Computed values

## otherwise H-covered Si(110), reaction SiH3Cl(g) → SiH3* + Cl* (dissociative adsorption) at two bonded surface atoms (bare Si and bare Si), 1.25 nm² cell
transition-state theory on rev-vdW-DF2//r2SCAN+rVV10 results
remark: r2SCAN+rVV10 missed its lab check on barriers
log10 of the rate constant of crossing the barrier in s⁻¹ (from the adsorbed state, 800 °C): 11.0
log10 of the rate constant of crossing the barrier in s⁻¹ (from the adsorbed state, 1000 °C): 11.1

## Si(001)-(2×1) with SB steps having rebonded edges and H passivation away from the reaction site, reaction CH3* + H* → CH4(g) (recombinative desorption) at two neighbouring rebonded atoms at a step's foot (Ge-CH3 and Ge-H), A = 4.73 nm² per surface cell
transition-state theory on HSE06-D3(BJ)//r2SCAN+rVV10 results
remark: r2SCAN+rVV10 missed its lab check on barriers; a state with two lone dangling bonds may have a lower, spin-polarized form
log10 of the rate constant of crossing the barrier in s⁻¹ (400 °C): -5.2
log10 of the rate constant of crossing the barrier in s⁻¹ (600 °C): -1.0
log10 of the rate constant of crossing the barrier in s⁻¹ (800 °C): 1.7
log10 of the rate constant of crossing the barrier in s⁻¹ (1000 °C): 3.5

## SiO₂ (amorphous, free surface OH: 1.4 nm⁻²), etch step (*O)3Si(OH) + HF(g) + HF(g) → (*O)3SiF + HF(g) + H2O(g) (HF replacing OH, with a second HF as the proton's relay), Si site with initial Si-O bond lengths of 1.62, 1.64, 1.64 and 1.66 Å, cleavage of the 1.62 Å bond, 1.45 nm² surface cell
transition-state theory on RPBE//r2SCAN+rVV10 results
remark: r2SCAN+rVV10 missed its lab check on barriers; one patch of a glass that a learned potential made; one site of one small amorphous model; other bonds change too; the surface is metastable, as it has a lower form
log10 of the rate constant of crossing the barrier in s⁻¹ (from the adsorbed state, 25 °C): -2.3
log10 of the rate constant of crossing the barrier in s⁻¹ (from the adsorbed state, 250 °C): 3.5